First-principles data

| Crystal | Case | Theory | Remark | Result |
|---|---|---|---|---|
| an O vacancy near the interface of SiO2 on Ge(001) | 2.8 Å into the amorphous SiO2 from interface 2, at a site bonded to 2 Si | DFT-r2SCAN | one site in one model; one charge is only metastable; not converged with the cell's size; the same calculation in HSE06 missed its lab check | Fermi energy relative to the Ge VBM at which charge states +2 and +1 are equally stable -0.55 eV; Fermi energy relative to the Ge VBM at which charge states +2 and 0 are equally stable -1.24 eV |
| missing Ge atom close to the HfO2/Ge(001) heterointerface | 4-fold Ge-coordinated site in Ge, 4.7 Å away from interface 1, where the upper Ge(001) face meets HfO2 | TASK | one site in one model; not converged with the cell's size; the same calculation in HSE06 missed its lab check | Fermi energy relative to the Ge VBM at which charge states 0 and -1 are equally stable 0.38 eV; Fermi energy relative to the Ge VBM at which charge states -1 and -2 are equally stable 0.19 eV |
| Ge vacancy near the interface of coherently strained Ge on Si(001) | 8.0 Å deep on the Ge side of interface 1, 4 Ge bonds at the site | TASK | one site in one model; the same calculation in HSE06 missed its lab check | Fermi energy relative to the Ge VBM at which charge states -1 and -2 are equally stable 0.24 eV |
| oxygen vacancy near the Al2O3/Ge(001) interface | lower Ge(001) face, interface 2 with a-Al2O3, site 6.0 Å into the Al2O3, bonded to 3 Al | DFT-r2SCAN | one site in one model; one charge is only metastable; includes a wider rearrangement of the stack; not converged with the cell's size; a lower structure may be missing; the same calculation in HSE06 missed its lab check | Fermi energy relative to the Ge VBM at which charge states +2 and +1 are equally stable 0.75 eV |
| interstitial H in the GeO2/Ge(001) interface region | 0.3 Å deep in the amorphous GeO2 measured from interface #1, number of bonds: 1 to O for charge +1 e, 1 to Ge for charge -1 e | TASK | one site in one model; includes a wider rearrangement of the stack; the same calculation in HSE06 missed its lab check | Fermi energy relative to the Ge VBM at which charge states +1 and -1 are equally stable 0.33 eV |